{"compound": "triclinic Li₄As₂O₇", "space_group": "P1̄", "method": "r2SCAN", "vibrational free energy at 50 K [meV per atom]": 80, "vibrational free energy at 100 K [meV per atom]": 79, "vibrational free energy at 200 K [meV per atom]": 72, "vibrational free energy at 298 K [meV per atom]": 58, "vibrational free energy at 600 K [meV per atom]": -16, "vibrational free energy at 1000 K [meV per atom]": -168}